Relaxed structures from a DFT study of these cases:
- a Ga dangling bond (backed by two As and one O) with added Cl near the interface of Al2O3 on cation-terminated In0.5Ga0.5As(001)
- a Ga dangling bond (backed by two As and one O) near the interface of Al2O3 on cation-terminated In0.5Ga0.5As(001)

They can include metastable forms and reference structures, such as a clean host or a free molecule. Learned potentials proposed many of the starting structures, and made any amorphous part.

A periodic cell (Al58As48ClGa28HIn28O98, charge -2), relaxed in r2SCAN:
262
Lattice="11.849 0 0 0 11.7451 0 0.4268 0.5867 31.418" pbc="T T T"
In 0.448 0.115 0.029
Ga 9.19 3.097 0.064
O 7.881 10.65 0.121
In 11.353 6.657 0.348
In 6.073 0.172 0.367
Ga 2.519 3.521 0.699
Ga 2.917 9.19 0.898
Ga 8.899 9.296 0.922
As 7.624 1.875 1.63
As 4.167 5.103 1.613
As 10.182 4.751 1.701
As 7.372 7.587 1.765
As 1.508 1.672 1.933
As 1.443 7.583 1.904
As 10.494 10.854 1.88
As 4.419 10.708 2.006
In 5.864 3.498 2.861
Ga 8.936 0.428 3.21
In 11.779 3.3 3.224
Ga 8.763 6.219 3.217
Ga 2.864 6.145 3.347
In 5.985 9.081 3.347
Ga 2.996 0.421 3.406
In 11.858 9.245 3.353
As 4.45 1.963 4.649
As 7.448 4.707 4.667
As 10.226 7.672 4.7
As 7.576 10.663 4.718
As 10.207 1.879 4.766
As 1.526 4.694 4.805
As 4.25 7.697 4.762
As 1.661 10.634 4.833
In 5.957 0.404 6.127
In 5.907 6.218 6.141
In 11.846 0.389 6.176
Ga 3.005 3.277 6.171
Ga 8.827 3.309 6.186
In 11.814 6.24 6.201
Ga 8.898 9.163 6.159
Ga 2.989 9.159 6.269
As 7.527 7.685 7.636
As 10.271 10.62 7.648
As 1.637 1.819 7.661
As 7.529 1.816 7.694
As 4.346 4.749 7.663
As 10.223 4.755 7.668
As 1.6 7.678 7.692
As 4.381 10.665 7.66
Ga 2.994 0.348 9.112
Ga 8.921 0.337 9.107
In 5.946 3.301 9.135
In 11.866 3.289 9.097
Ga 2.986 6.206 9.105
Ga 8.888 6.228 9.107
In 5.953 9.164 9.107
In 11.851 9.159 9.125
As 4.358 1.813 10.597
As 10.301 1.791 10.594
As 1.614 4.765 10.582
As 7.561 4.766 10.611
As 4.374 7.649 10.58
As 10.281 7.655 10.601
As 1.617 10.621 10.583
As 7.574 10.601 10.593
In 6.011 0.372 12.032
Ga 2.984 3.295 12.008
Ga 8.955 3.295 12.025
Ga 2.967 9.103 11.977
Ga 8.919 9.109 12.045
In 11.89 0.326 12.085
In 5.991 6.229 12.095
In 11.892 6.212 12.092
As 4.368 10.561 13.366
As 1.625 1.876 13.502
As 7.606 1.867 13.507
As 4.375 4.717 13.503
As 10.282 10.544 13.52
As 10.333 4.698 13.569
As 7.624 7.647 13.603
As 1.637 7.7 13.565
Ga 3.05 0.326 14.749
Ga 8.972 0.356 14.906
Ga 3.025 6.177 14.944
In 5.964 9.204 14.903
In 5.943 3.253 15.005
In 11.918 3.277 15.117
Ga 8.994 6.12 15.076
In 11.784 9.046 15.072
As 1.599 10.744 16.216
As 4.502 1.503 16.323
As 7.462 10.804 16.323
As 4.49 7.612 16.381
As 10.373 1.631 16.509
As 7.627 4.583 16.534
As 1.767 4.753 16.505
As 10.378 7.475 16.693
Ga 2.898 9.097 17.406
Ga 8.768 9.151 17.503
Ga 3.086 2.943 17.614
In 6.408 6.493 17.79
In 0.428 0.517 18.028
Ga 8.889 2.875 18.004
O 1.545 8.029 18.16
In 6.11 0.43 18.277
In 0.494 6.221 18.321
O 7.389 8.2 18.393
O 1.651 2.143 18.574
O 7.905 1.511 18.911
O 4.37 3.345 18.925
H 9.643 3.778 19.017
O 2.841 10.047 19.096
O 8.788 10.184 19.136
O 3.424 6.034 19.507
O 4.362 0.71 19.577
Al 1.398 9.006 19.602
O 5.759 10.259 19.693
O 0.785 4.635 19.763
Al 4.631 4.846 19.776
O 6.116 5.846 19.78
Al 7.258 9.322 19.776
O 11.543 9.337 19.846
O 11.726 11.761 19.963
Al 1.202 2.966 20.066
Al 10.248 10.649 20.137
Al 4.082 10.799 20.148
O 11.84 6.959 20.472
Al 4.425 2.252 20.557
Al 8.088 1.462 20.729
O 11.518 2.502 20.796
O 6.336 2.185 20.867
Al 3.162 6.82 20.996
O 2.319 8.323 20.951
O 9.647 0.484 21.112
O 2.657 2.934 21.077
O 7.258 8.209 21.192
Al 0.526 5.514 21.251
Al 11.064 8.341 21.345
O 4.824 4.013 21.351
Al 6.26 6.712 21.357
O 9.644 9.545 21.423
O 8.633 3.085 21.48
Al 11.487 0.857 21.656
O 3.258 10.606 21.808
Al 10.359 3.281 21.936
Al 6.769 3.669 21.885
O 7.41 11.888 21.866
O 2.191 5.66 21.986
O 4.617 6.935 21.982
O 4.37 1.186 22.135
O 11.034 4.899 22.231
O 6.995 5.417 22.325
O 1.326 0.91 22.373
Al 3.129 4.072 22.433
O 9.966 7.379 22.468
Al 8.555 8.531 22.495
O 0.399 9.036 22.527
Al 2.216 9.239 22.485
Al 6.055 1.06 22.56
Al 9.042 11.447 22.79
Al 2.95 12.101 22.811
O 10.926 11.41 23.032
O 11.085 2.266 23.207
O 6.589 2.66 23.322
Al 10.358 6.021 23.5
O 1.667 3.729 23.597
O 2.938 8.081 23.641
O 4.226 4.743 23.669
O 8.597 9.928 23.673
Al 1.139 2.029 23.797
Al 3.856 6.539 23.812
O 7.669 7.634 23.809
Al 11.864 10.196 23.839
O 8.894 1.136 23.908
Al 7.368 5.931 24.013
O 1.847 10.306 24.081
O 9.03 5.106 24.174
O 2.876 1.283 24.34
O 6.236 12.151 24.298
O 11.835 6.321 24.449
Al 7.383 1.73 24.57
O 5.327 6.757 24.749
Al 1.264 5.069 24.753
Al 10.389 1.607 24.864
Al 8.224 8.875 25.097
Al 2.463 8.958 25.118
O 12.167 1.37 25.201
Al 5.104 4.668 25.234
O 6.878 4.742 25.21
O 11.073 9.493 25.238
O 2.712 5.903 25.263
O 6.4 9.465 25.348
O 9.544 7.48 25.524
O 10.332 3.293 25.727
Al 8.628 4.075 25.652
Al 11.477 7.721 25.725
Al 6.114 11.152 25.759
Al 3.777 1.436 25.886
O 4.689 3.019 25.896
Al 5.442 8.103 25.921
O 7.901 2.464 26.029
O 1.308 8.27 26.221
O 3.783 8.711 26.228
O 9.813 12.154 26.204
O 1.121 4.242 26.313
O 4.602 11.698 26.426
O 8.638 9.619 26.687
Al 10.33 10.438 26.713
Al 0.813 0.981 26.825
O 4.619 5.317 26.925
O 2.462 1.44 27.103
Al 11.488 3.611 27.081
Al 2.703 5.047 27.067
O 11.212 6.537 27.081
Al 9.446 6.604 27.059
O 6.638 7.419 27.068
O 12.154 11.108 27.052
O 7.001 11.953 27.095
O 8.847 4.968 27.177
Al 8.523 1.149 27.296
Al 2.657 8.042 27.624
Al 4.973 3.585 27.695
O 11.619 2.007 27.827
O 1.964 6.396 28.001
Al 7.644 8.776 28.044
O 3.227 3.742 28.222
Al 5.703 6.268 28.157
O 10.853 9.401 28.223
O 4.985 1.944 28.252
Al 5.479 11.948 28.286
O 8.976 2.525 28.42
O 6.418 4.506 28.407
O 4.215 7.506 28.412
O 6.039 9.668 28.421
Al 12.152 6.166 28.508
O 8.908 7.423 28.451
Al 8.183 4.09 28.621
Al 0.398 10.368 28.627
O 11.836 4.434 28.681
O 1.995 9.47 28.701
O 9.288 11.928 28.745
Al 3.186 1.874 28.752
O 3.784 11.809 29.095
Al 10.559 1.386 29.164
Al 9.993 8.443 29.486
Al 5.232 8.491 29.472
O 8.427 9.457 29.517
O 6.262 7.062 29.719
O 11.466 7.173 29.721
O 11.766 11.732 29.69
Al 3.066 10.422 29.774
Al 8.122 11.126 29.799
O 6.577 12.001 29.753
O 1.8 2.06 29.887
Al 0.728 3.463 30.016
O 8.746 4.628 30.177
O 10.99 2.581 30.557
O 4.196 9.324 30.618
Cl 4.678 2.839 31.046
O 1.51 4.613 31.072
O 10.388 8.812 31.217
O 2.17 10.797 31.236
In 7.112 5.921 31.392

A periodic cell (Al58As48ClGa28HIn28O98, charge -1, net moment 1 μB), relaxed in r2SCAN:
262
Lattice="11.849 0 0 0 11.7451 0 0.4268 0.5867 31.418" pbc="T T T"
In 0.457 0.12 0.025
Ga 9.161 3.105 0.084
O 7.873 10.643 0.125
In 11.381 6.657 0.325
In 6.067 0.171 0.37
Ga 2.552 3.476 0.666
Ga 2.92 9.193 0.882
Ga 8.932 9.31 0.886
As 7.631 1.85 1.646
As 4.271 4.992 1.604
As 10.218 4.742 1.686
As 7.455 7.552 1.771
As 1.533 1.656 1.93
As 1.489 7.55 1.878
As 10.52 10.837 1.884
As 4.428 10.689 1.999
In 5.875 3.388 2.981
Ga 8.97 0.415 3.217
In 11.804 3.278 3.219
Ga 8.821 6.159 3.238
Ga 2.965 6.152 3.308
In 5.98 9.044 3.319
In 11.884 9.199 3.344
Ga 3.001 0.382 3.41
As 4.447 1.889 4.69
As 1.596 4.683 4.741
As 7.478 4.678 4.685
As 10.258 7.634 4.697
As 7.604 10.614 4.676
As 10.237 1.862 4.767
As 4.293 7.67 4.77
As 1.67 10.598 4.827
In 5.996 0.338 6.136
In 11.867 0.361 6.183
Ga 3.018 3.26 6.176
Ga 8.861 3.283 6.202
In 5.943 6.189 6.165
In 11.869 6.198 6.179
Ga 8.925 9.131 6.152
Ga 3.005 9.136 6.269
As 7.554 7.67 7.635
As 10.286 10.593 7.639
As 1.653 1.8 7.655
As 7.553 1.783 7.683
As 4.364 4.724 7.66
As 10.266 4.731 7.656
As 1.623 7.651 7.682
As 4.401 10.629 7.661
Ga 3.015 0.328 9.11
Ga 8.939 0.309 9.111
In 5.964 3.268 9.131
In 11.885 3.262 9.109
Ga 3.005 6.183 9.109
Ga 8.924 6.209 9.099
In 5.971 9.135 9.12
In 11.869 9.132 9.12
As 4.374 1.79 10.593
As 10.315 1.766 10.591
As 1.63 4.746 10.58
As 7.583 4.746 10.587
As 4.389 7.623 10.581
As 10.302 7.634 10.598
As 1.633 10.602 10.57
As 7.588 10.581 10.592
In 6.025 0.351 12.038
Ga 2.999 3.276 12.008
Ga 8.966 3.277 12.021
Ga 2.979 9.086 11.976
Ga 8.934 9.088 12.044
In 11.907 0.303 12.086
In 6.012 6.2 12.091
In 11.909 6.191 12.097
As 4.377 10.544 13.364
As 1.636 1.861 13.497
As 7.615 1.854 13.503
As 4.389 4.698 13.498
As 10.293 10.526 13.514
As 10.341 4.68 13.563
As 7.634 7.63 13.595
As 1.649 7.687 13.561
Ga 3.059 0.312 14.748
Ga 8.981 0.34 14.9
Ga 3.037 6.164 14.94
In 5.973 9.185 14.902
In 5.952 3.237 15.009
In 11.923 3.259 15.116
Ga 9.003 6.105 15.074
In 11.793 9.032 15.074
As 1.605 10.734 16.212
As 4.503 1.493 16.325
As 7.464 10.795 16.315
As 4.495 7.598 16.381
As 10.374 1.615 16.505
As 7.635 4.573 16.531
As 1.77 4.744 16.496
As 10.38 7.465 16.689
Ga 2.903 9.088 17.404
Ga 8.769 9.143 17.499
Ga 3.084 2.936 17.614
In 6.416 6.482 17.79
In 0.433 0.508 18.025
Ga 8.889 2.859 18.002
O 1.542 8.027 18.154
In 6.106 0.419 18.278
In 0.502 6.216 18.315
O 7.389 8.194 18.389
O 1.645 2.141 18.572
O 7.893 1.508 18.912
O 4.364 3.346 18.924
H 9.648 3.758 19.014
O 2.839 10.045 19.091
O 8.782 10.184 19.128
O 3.411 6.037 19.503
O 4.359 0.713 19.58
Al 1.39 9.007 19.594
O 5.756 10.264 19.683
O 0.774 4.635 19.758
Al 4.62 4.849 19.773
O 6.106 5.847 19.78
Al 7.253 9.32 19.768
O 11.535 9.341 19.838
O 11.714 11.765 19.959
Al 1.194 2.966 20.062
Al 10.238 10.651 20.131
Al 4.076 10.801 20.144
O 11.832 6.963 20.467
Al 4.418 2.257 20.557
Al 8.075 1.47 20.731
O 11.51 2.506 20.799
O 6.327 2.195 20.873
O 2.31 8.328 20.948
Al 3.151 6.825 20.991
O 9.635 0.491 21.111
O 2.647 2.938 21.075
Al 0.517 5.518 21.246
O 7.247 8.216 21.191
Al 11.055 8.345 21.338
O 4.811 4.022 21.351
Al 6.25 6.719 21.355
O 9.637 9.548 21.417
O 8.622 3.094 21.481
Al 11.477 0.857 21.646
O 3.247 10.616 21.803
Al 10.35 3.286 21.933
Al 6.762 3.681 21.886
O 7.401 11.905 21.879
O 2.18 5.667 21.984
O 4.605 6.941 21.979
O 4.36 1.199 22.142
O 11.023 4.905 22.227
O 6.986 5.429 22.33
O 1.312 0.918 22.374
Al 3.12 4.079 22.427
O 9.955 7.386 22.467
Al 8.546 8.542 22.491
O 0.388 9.045 22.522
Al 2.205 9.248 22.478
Al 6.044 1.078 22.568
Al 9.031 11.467 22.794
Al 2.938 12.111 22.807
O 10.914 11.425 23.033
O 11.071 2.287 23.217
O 6.58 2.681 23.329
Al 10.347 6.024 23.49
O 1.658 3.738 23.597
O 2.928 8.092 23.637
O 4.214 4.754 23.667
O 8.591 9.943 23.67
Al 1.12 2.042 23.792
Al 3.848 6.551 23.801
O 7.66 7.652 23.813
Al 11.852 10.206 23.829
O 8.883 1.153 23.922
Al 7.358 5.949 24.016
O 1.834 10.315 24.078
O 9.019 5.129 24.195
O 2.86 1.287 24.341
O 6.225 12.174 24.312
O 11.818 6.334 24.447
Al 7.373 1.753 24.579
Al 1.249 5.082 24.744
O 5.316 6.772 24.744
Al 10.375 1.634 24.871
Al 8.219 8.896 25.092
Al 2.45 8.968 25.11
O 12.152 1.401 25.21
Al 5.091 4.678 25.226
O 6.865 4.763 25.223
O 11.063 9.512 25.236
O 2.696 5.916 25.258
O 6.394 9.486 25.357
O 9.526 7.507 25.538
O 10.31 3.317 25.748
Al 8.609 4.099 25.674
Al 11.46 7.735 25.717
Al 6.111 11.174 25.769
Al 3.761 1.446 25.879
O 4.671 3.032 25.898
Al 5.433 8.12 25.909
O 7.883 2.486 26.047
O 1.294 8.283 26.219
O 3.772 8.724 26.226
O 9.802 12.186 26.224
O 1.104 4.264 26.314
O 4.598 11.719 26.444
O 8.63 9.646 26.687
Al 10.324 10.461 26.703
Al 0.797 1.005 26.828
O 4.597 5.333 26.915
O 2.449 1.455 27.104
Al 11.477 3.632 27.085
Al 2.686 5.064 27.051
O 11.194 6.545 27.074
Al 9.429 6.619 27.061
O 6.618 7.438 27.079
O 12.142 11.131 27.053
O 6.994 11.976 27.113
O 8.816 4.989 27.213
Al 8.508 1.187 27.313
Al 2.644 8.058 27.613
Al 4.945 3.605 27.689
O 11.607 2.031 27.842
O 1.958 6.413 27.997
Al 7.644 8.804 28.033
Al 5.669 6.284 28.143
O 3.204 3.761 28.223
O 10.847 9.419 28.217
O 4.972 1.972 28.262
Al 5.466 11.982 28.286
O 6.373 4.538 28.422
O 4.205 7.52 28.414
O 6.045 9.684 28.423
O 8.94 2.571 28.466
Al 12.147 6.182 28.489
O 8.894 7.436 28.46
Al 0.389 10.388 28.623
Al 3.169 1.892 28.744
Al 8.127 4.127 28.659
O 11.824 4.456 28.691
O 1.984 9.486 28.698
O 9.273 11.966 28.765
O 3.772 11.833 29.101
Al 10.549 1.41 29.178
Al 5.219 8.519 29.453
Al 9.995 8.458 29.474
O 8.429 9.472 29.519
O 6.233 7.075 29.734
O 11.456 7.175 29.71
O 11.757 11.751 29.697
Al 3.056 10.439 29.766
Al 8.11 11.14 29.796
O 6.562 12.011 29.763
O 1.792 2.079 29.896
Al 0.723 3.487 30.02
O 8.554 4.659 30.292
O 10.964 2.624 30.563
O 4.193 9.342 30.607
Cl 4.716 2.826 31.037
O 1.534 4.617 31.082
O 10.415 8.821 31.201
O 2.163 10.797 31.236
In 7.08 6.097 31.398

A periodic cell (Al58As48ClGa28HIn28O98), relaxed in r2SCAN:
262
Lattice="11.849 0 0 0 11.7451 0 0.4268 0.5867 31.418" pbc="T T T"
In 0.472 0.124 0.027
In 6.573 5.629 0.001
Ga 9.124 3.122 0.108
O 7.857 10.624 0.134
In 11.409 6.657 0.296
In 6.056 0.159 0.38
Ga 2.586 3.424 0.612
Ga 8.956 9.312 0.846
Ga 2.925 9.195 0.867
As 4.384 4.868 1.593
As 7.652 1.806 1.653
As 10.261 4.731 1.667
As 1.54 7.511 1.845
As 7.532 7.478 1.756
As 1.571 1.639 1.927
As 10.551 10.804 1.882
As 4.443 10.659 2.001
In 5.934 3.285 3.066
Ga 9.016 0.385 3.221
In 11.835 3.251 3.211
Ga 8.887 6.09 3.256
Ga 3.073 6.162 3.261
In 5.994 8.991 3.284
In 0.073 9.149 3.332
Ga 3.022 0.345 3.418
As 7.642 10.555 4.63
As 4.468 1.825 4.718
As 7.521 4.644 4.702
As 1.681 4.663 4.667
As 10.299 7.592 4.687
As 10.276 1.835 4.764
As 4.348 7.638 4.773
As 1.689 10.561 4.818
In 6.041 0.266 6.134
In 0.088 6.154 6.148
Ga 8.96 9.094 6.143
In 11.897 0.327 6.189
Ga 3.047 3.238 6.172
Ga 8.905 3.246 6.215
In 5.986 6.154 6.186
Ga 3.031 9.109 6.264
As 1.681 1.778 7.643
As 10.321 4.702 7.636
As 7.591 7.648 7.631
As 10.31 10.56 7.628
As 7.584 1.74 7.667
As 4.391 4.691 7.656
As 1.655 7.619 7.667
As 4.431 10.587 7.657
Ga 3.044 0.303 9.103
Ga 8.966 0.275 9.113
In 5.992 3.226 9.125
In 11.915 3.23 9.117
Ga 3.033 6.154 9.109
Ga 8.97 6.182 9.087
In 5.999 9.099 9.13
In 11.895 9.098 9.114
As 10.337 1.736 10.585
As 4.398 1.761 10.587
As 1.655 4.723 10.576
As 7.613 4.719 10.56
As 4.411 7.592 10.579
As 10.33 7.606 10.592
As 1.656 10.578 10.552
As 7.61 10.557 10.588
In 6.045 0.325 12.042
Ga 3.022 3.252 12.007
Ga 8.985 3.252 12.014
Ga 2.999 9.064 11.972
Ga 8.956 9.062 12.041
In 11.931 0.274 12.083
In 6.041 6.165 12.084
In 11.933 6.165 12.101
As 4.391 10.523 13.36
As 1.651 1.841 13.49
As 7.63 1.837 13.497
As 4.409 4.676 13.493
As 10.311 10.504 13.506
As 10.355 4.658 13.555
As 7.649 7.608 13.585
As 1.665 7.671 13.556
Ga 3.073 0.294 14.746
Ga 8.993 0.318 14.893
Ga 3.053 6.146 14.935
In 5.986 9.162 14.901
In 5.967 3.216 15.014
In 11.932 3.238 15.115
Ga 9.017 6.087 15.07
In 11.806 9.014 15.075
As 1.614 10.722 16.206
As 4.504 1.482 16.327
As 7.467 10.786 16.305
As 4.503 7.582 16.381
As 10.377 1.596 16.499
As 7.647 4.561 16.528
As 1.775 4.733 16.488
As 10.384 7.454 16.685
Ga 2.91 9.077 17.404
Ga 8.769 9.136 17.495
Ga 3.082 2.927 17.616
In 6.427 6.468 17.791
In 0.438 0.497 18.021
Ga 8.891 2.842 18
O 1.539 8.025 18.148
In 6.101 0.411 18.279
In 0.507 6.209 18.308
O 7.389 8.188 18.386
O 1.637 2.138 18.573
O 7.879 1.507 18.915
O 4.357 3.348 18.925
H 9.658 3.734 19.012
O 2.834 10.043 19.085
O 8.771 10.186 19.119
O 3.395 6.039 19.499
O 4.354 0.717 19.586
Al 1.379 9.008 19.586
O 5.75 10.268 19.673
O 0.759 4.636 19.755
Al 4.606 4.854 19.771
O 6.095 5.849 19.781
Al 7.246 9.319 19.76
O 11.526 9.346 19.829
O 11.699 11.771 19.954
Al 1.182 2.967 20.061
Al 10.224 10.654 20.124
Al 4.067 10.804 20.141
O 11.821 6.968 20.462
Al 4.408 2.263 20.56
Al 8.059 1.481 20.735
O 11.5 2.51 20.809
O 6.314 2.208 20.881
O 2.296 8.336 20.944
Al 3.135 6.831 20.985
O 9.62 0.499 21.11
O 2.634 2.942 21.075
Al 0.501 5.523 21.241
O 7.234 8.223 21.189
Al 11.042 8.349 21.33
O 4.795 4.033 21.353
Al 6.236 6.726 21.352
O 9.626 9.55 21.408
O 8.608 3.105 21.485
Al 11.464 0.857 21.634
O 3.231 10.629 21.799
Al 10.336 3.293 21.935
Al 6.75 3.696 21.889
O 7.388 11.927 21.896
O 2.164 5.675 21.981
O 4.589 6.949 21.975
O 4.346 1.213 22.152
O 11.006 4.914 22.225
O 6.973 5.444 22.339
O 1.291 0.929 22.378
Al 3.106 4.088 22.423
O 9.939 7.395 22.468
Al 8.534 8.556 22.487
O 0.372 9.056 22.516
Al 2.19 9.259 22.47
Al 6.03 1.099 22.58
Al 9.016 11.493 22.8
Al 2.919 12.123 22.806
O 10.899 11.444 23.031
O 11.051 2.316 23.238
O 6.566 2.704 23.34
Al 10.329 6.029 23.484
O 1.644 3.75 23.598
O 2.914 8.105 23.632
O 4.197 4.768 23.666
O 8.583 9.962 23.665
Al 1.092 2.058 23.79
Al 3.835 6.566 23.788
O 7.646 7.674 23.818
Al 11.837 10.22 23.818
O 8.869 1.171 23.942
Al 7.338 5.971 24.023
O 1.817 10.328 24.073
O 9.002 5.157 24.223
O 6.21 0.458 24.332
O 2.837 1.293 24.345
O 11.796 6.351 24.446
Al 7.36 1.781 24.592
Al 1.23 5.099 24.734
O 5.303 6.791 24.737
Al 10.353 1.669 24.887
Al 8.209 8.922 25.087
Al 2.432 8.98 25.101
O 12.13 1.441 25.225
Al 5.072 4.689 25.219
O 6.844 4.788 25.238
O 11.048 9.537 25.233
O 2.676 5.933 25.254
O 6.385 9.513 25.365
O 9.504 7.54 25.553
Al 8.579 4.131 25.705
Al 11.437 7.754 25.709
O 10.279 3.348 25.782
Al 6.105 11.201 25.785
Al 3.742 1.458 25.874
O 4.646 3.049 25.902
Al 5.42 8.142 25.893
O 7.86 2.513 26.068
O 1.275 8.302 26.217
O 3.756 8.74 26.221
O 1.084 4.287 26.314
O 9.785 12.228 26.257
O 4.59 11.744 26.464
O 8.618 9.679 26.686
Al 10.312 10.493 26.692
Al 0.776 1.034 26.834
O 4.57 5.352 26.906
Al 2.665 5.084 27.035
O 2.431 1.473 27.108
Al 11.463 3.657 27.093
Al 9.405 6.639 27.064
O 11.171 6.554 27.066
O 6.591 7.465 27.088
O 12.126 11.16 27.055
O 6.984 12.004 27.139
Al 8.485 1.242 27.345
O 8.767 5.021 27.257
Al 2.626 8.079 27.599
Al 4.913 3.63 27.685
O 11.588 2.059 27.864
O 1.948 6.434 27.99
Al 7.639 8.836 28.022
Al 5.626 6.309 28.129
O 3.175 3.784 28.225
O 10.836 9.444 28.211
O 4.954 2.002 28.272
Al 5.451 12.015 28.288
O 4.186 7.542 28.415
O 6.046 9.711 28.424
O 8.867 2.636 28.535
O 6.313 4.581 28.453
Al 12.138 6.201 28.467
O 8.876 7.456 28.468
Al 12.226 10.409 28.617
Al 3.15 1.911 28.737
Al 8.054 4.188 28.715
O 11.812 4.481 28.701
O 1.971 9.507 28.695
O 9.254 12.023 28.799
O 3.754 11.86 29.109
Al 10.552 1.429 29.206
Al 5.204 8.554 29.432
Al 9.993 8.476 29.458
O 8.43 9.495 29.517
O 6.203 7.099 29.745
O 11.446 7.182 29.695
O 11.752 11.77 29.708
Al 3.043 10.458 29.758
Al 8.092 11.16 29.796
O 6.542 12.022 29.777
O 1.783 2.102 29.911
Al 0.716 3.514 30.022
O 8.357 4.731 30.43
O 10.937 2.672 30.572
O 4.19 9.365 30.595
Cl 4.748 2.798 31.023
O 1.56 4.626 31.087
O 10.44 8.829 31.181
O 2.158 10.797 31.24
